First-principles data

The reaction CH3O3S* + H* → MeSO3H at a full inhibitor layer of methanesulfonic acid (bound by MeSO3H + OH* → CH3SO3* + H2O; 3.4 per nm²) on amorphous SiO2 with 4.1 OH/nm² (in-plane cell area 1.45 nm²) was studied in rev-vdW-DF2//r2SCAN+rVV10 (remark: r2SCAN+rVV10 missed its lab check on layers' densities and losses; one patch of a glass that a learned potential made; the products lie above the transition state; the slab has a lower form), where its activation barrier equals 0.97 eV.